Simulation summary

Within r²SCAN+U+rVV10, (NH4)2VOF4·H2O (space group P21/c, #14) is found to have an average volume of nitrogen atoms by Bader partitioning of 15.5 Å^3, an average volume of hydrogen atoms by Bader partitioning of 2.3 Å^3, an average volume of vanadium atoms by Bader partitioning of 7.2 Å^3, an average volume of oxygen atoms by Bader partitioning of 17.6 Å^3 and an average volume of fluorine atoms by Bader partitioning of 15.2 Å^3. Within r2SCAN, intermetallic Ti4Fe3Rh (space group P4/mmm, #123) is found to have a volume of 14 Å³/atom. Br2 Cl2 In2 Sn1 (space group C2/m, #12) was studied in r²SCAN+rVV10, where its per-atom electron population of the occupied Br(4p) states equals 5.3, its centroid of the occupied Br 4p PDOS (E_VBM = 0) equals -2.71 eV, its per-atom electron population of the occupied Cl(3p) states equals 5.4 and its centroid of the occupied Cl 3p PDOS (E_VBM = 0) equals -3.25 eV. Y5MgAl3 (space group P63/mcm) was studied in r2SCAN, where its per-atom electron population of the occupied Y(4d) states equals 2.1, its band center ε_4d − EF of occupied Y states equals -1.48 eV, its per-atom electron population of the occupied Al(3p) states equals 2.5 and its band center ε_3p − EF of occupied Al states equals -1.57 eV. Within r2SCAN, intermetallic LiRhZnSn (space group F-43m, #216) is found to have an absorption cross section per particle volume (C_abs/V) for a small sphere immersed in water, 400 to 700 nm of 24 μm²/μm³ and an absorption cross section per particle volume (C_abs/V) for a small sphere immersed in water, 700 to 1350 nm of 6.3 μm²/μm³. Rb2BeF4 (space group Pnma) was studied in r2SCAN, where its mean Bader charge on rubidium atoms equals 0.91 e, its mean Bader charge on beryllium atoms equals 1.78 e and its mean Bader charge on fluorine atoms equals -0.90 e. Within r²SCAN+rVV10, As2 Cl1 I1 Pb4 S6 (space group Pmn21, #31) is found to have an electron mass parallel to the a-axis of 0.51 m₀, an electron effective mass along c of 1.5 m₀ and an electron effective mass along [010] of 2.2 m₀. intermetallic Zr2Rh2In (space group P4/mbm, #127) was studied in r2SCAN, where its Vzz at the In nucleus equals 9.35 ×10²¹ V/m², its EFG asymmetry parameter η at the In site equals 0.00, its magnitude of e²qQ/h at the In site equals 175 MHz and its highest zero-field quadrupole resonance frequency of the In nuclei equals 29.1 MHz.